Y3RhPd2 (space group P4/mmm, #123) by r2SCAN meta-GGA -> bulk modulus B0 102 GPa